Simulation summary

| crystal | case | functional | remark | result |
|---|---|---|---|---|
| the gas-phase dissociative electron attachment e⁻ + SeH(NEt2) → Se(NEt2) + H⁻ | - | r2SCAN-D4//ωB97X-D3(BJ) | not checked against measurements | thermochemical threshold energy at 0 K 1.91 eV |
| amorphous Ga2O3 | O atom (bonded to 3 Ga; 3.31 Å from the defect) at an O vacancy holding one H (charge +1; as H on metal; the missing O was bonded to 3 Ga; nearest metals Ga at 1.9 Å, Ga at 2.0 Å, Ga at 2.4 Å, Ga at 2.8 Å and Ga at 3.6 Å) | LAK on r2SCAN geometries | such values missed their lab check; a learned potential made the glass | quadrupole coupling C_Q of ¹⁷O 6.08 MHz |
| gas-phase reaction TiCpI3 → TiCpI2 + I | - | a collision-limit estimate on ωB97M-V//PBE0-D3(BJ) | not checked against measurements; unsure, as CCSD(T) disagrees | log10 of an upper bound on the high-pressure rate constant in s⁻¹ (200 °C) -2.0; log10 of an upper bound on the high-pressure rate constant in s⁻¹ (300 °C) 1.3; log10 of an upper bound on the high-pressure rate constant in s⁻¹ (400 °C) 3.6 |
| clean TiN(100) | surface Ti atom (bonded to 5 N, and to Cl of the adsorbate; 0.1 Å below the adsorbate-free surface's top heavy atom; one of 5 alike) beside the adsorbed product of the step SiCl3* → SiCl2* + Cl* (earlier: Si2Cl6 dissociates at its bond to SiCl3; SiCl3 = trichlorosilyl), surface coverage 0.86 nm⁻² | RPBE ΔSCF on r2SCAN+rVV10 geometries | its lab check passed, but had no case like this; the program warned about the relaxation's electronic state; its calibration, in a metal, may not carry over; the product may have lower forms | core-level Ti 2p3/2 binding energy (from the Fermi level, calibrated to one measured line) 454.88 eV |
| clean GaP(110) | etch step CF3I(g) → CF2 (on 1 Ga) + F (on 1 Ga) + I (on 1 P) (CF3I breaking its C-I bond), 1.25 nm² surface cell | transition-state theory on RPBE//r2SCAN+rVV10 | not checked against measurements | log10 of the rate of crossing the barrier in s⁻¹ (from the gas at 1 Torr, per free site, 25 °C) -23.7; log10 of the rate of crossing the barrier in s⁻¹ (from the gas at 1 Torr, per free site, 250 °C) -12.7; log10 of the rate of crossing the barrier in s⁻¹ (from the gas at 1 Torr, per free site, 600 °C) -6.6 |
| decomposition of surface-bound SiH$_2$I$_2$ to surface-bound SiH$_2$I and I on Si-terminated IrSi(011) (b < a < c) bearing an F precoverage of 5.1 per nm² | surface cell area 1.57 nm² | optB88-vdW//rev-vdW-DF2 | the same calculation in rev-vdW-DF2 missed its lab check on clean surfaces' barriers; a bond is so stretched that an adsorbate may be little more than its pieces; an adsorbed state may be short-lived | reverse activation barrier from the separately adsorbed products 2.30 eV |
| reactant-side complex (gas-phase protolysis, Sc(NH$_2$)$_2$Br + NH$_3$ → Sc(NH$_2$)$_3$ + HBr) | multiplicity = 1 | PBE0-D3(BJ)//ωB97X-D3(BJ) | not checked against measurements | enthalpy at 298 K relative to the separated reactants -116.7 kJ/mol |
| α-quartz SiO2(0001) with 9.7 geminal silanols per nm² | band of the Si-O stretch of OH bonded to Si (mixed with the bend of OH bonded to Si; motion of the slab's own bonds; the lower in wavenumber of 2 such; one mode per cell) at the reacting site after the step O-H* + HfCl4 → O-HfCl3* + HCl, 1.4 nm² cell | GGA-PBEsol | not checked against measurements; the product may have lower forms; less sure, as it couples to atoms that were held; rough, from few k-points | infrared intensity (per cell, summed over both in-plane directions) 48 km/mol |
| amorphous HfO2 on amorphous SiO2 | Hf atom (bonded to 5 O at 1.93 to 2.19 Å and 1 H at 2.32 Å; bonded to the added H; 1.4 Å into the amorphous HfO2 from the interface) at an O vacancy with added H (charge +1; at the interface) in a stack | r2SCAN ΔSCF on HSE06 geometries | atoms' shifts narrowly missed their lab check; one small model of the interface; the frozen core made Hf's shifts 21% too large in test molecules | core-level Hf 4f binding-energy shift (relative to the same atom without the defect) 0.44 eV |
| bare Ta(110) | Cl atom (in ClW; bonded to W) of reacted WCl5 (split into ClW (on Ta) and 4 × Cl (on Ta)), coverage 0.81 per nm² | r2SCAN ΔSCF on r2SCAN+rVV10 geometries | not checked against measurements; other products may be lower | core-level Cl 2p3/2 binding-energy shift (relative to Cl bonded to H in gaseous HCl, after adding the adsorbate-free surface's work function) -4.29 eV; initial-state part of the Cl 2p3/2 shift (relative to Cl bonded to H in gaseous HCl, after adding the adsorbate-free surface's work function) -0.52 eV; final-state (screening) part of the Cl 2p3/2 shift (relative to Cl bonded to H in gaseous HCl, after adding the adsorbate-free surface's work function) -3.77 eV |
| intermediate in the gas-phase ligand-exchange reaction VCl$_4$ + AlI$_3$ → VCl$_3$I + AlClI$_2$ | doublet, with both the old and the new bonds, off the path | ωB97X-D3(BJ) | - | Al-Cl distance (bond that the reaction forms) 2.28 Å; Al-Cl Mayer bond order (bond that the reaction forms) 0.65 |
| bixbyite indium oxide | molybdenum–aluminum complex (Mo$_{\mathrm{In}}$–Al$_{\mathrm{In}}$), charge +1, spin 1, on the In site with 6 O at a mean 2.18 Å and the In site with 6 O at a mean 2.19 Å, about C1 symmetry, nucleus: In with 6 O at 2.11 to 2.28 Å, 3.37 Å from the atom with the most spin | PBEsol on HSE06 geometries | not a gapped ground state in this method; the isotropic part lacks core polarization | isotropic ¹¹⁵In hyperfine coupling a 78.0 MHz; axial ¹¹⁵In hyperfine coupling b (A∥ = a + 2b) 1.07 MHz |
| one additional F atom incorporated in an amorphous Ta$_4$N matrix | one cell, highest saddle on the easiest endless route, nearby Ta at 2.11, 2.15, 2.25, 2.34 Å, excluding ZPE | RPBE on rescaled r2SCAN geometries | not checked against measurements; for H in metallic glasses such barriers are mostly above the measured ones; a learned potential made the glass | activation energy of permeation (per atom, from F2 gas) -0.44 eV; activation energy of diffusion 2.41 eV |
| gas-phase dissociation Mg(EtCp)(OH)⁻ → Mg(OH) + EtCp⁻ | - | ωB97M-V//ωB97X-D3(BJ) | not checked against measurements; the ion is at best metastable | dissociation energy at 0 K 1.81 eV |
| interstitial H$_2$ in a-InGaZnO with In:Ga:Zn = 4:2:3 | averaged over sites lining the voids | HSE06 + transition-state theory with r2SCAN prefactors | a learned potential made the glass; not checked against measurements | log10 of the lowest-barrier hop's rate per second (charge 0, H2 moves to another place, at 100 °C) -5.6; log10 of the lowest-barrier hop's rate per second (charge 0, H2 moves to another place, at 250 °C) -0.4; log10 of the lowest-barrier hop's rate per second (charge 0, H2 moves to another place, at 400 °C) 2.5 |
| amorphous indium gallium zinc oxide with an atomic ratio of In:Ga:Zn = 3:2:1 | mean spectrum of 8 random O atoms, quenched, defect-free, sample ID 2, 1 eV broadening applied, energy calibrant: measured ZnO peak | r2SCAN with a full core hole | not checked against measurements; a learned potential made the glass | peak cross-section of the O K-edge absorption (1st of 2 peaks) 0.90 Mb; peak cross-section of the O K-edge absorption (2nd of 2 peaks) 0.77 Mb |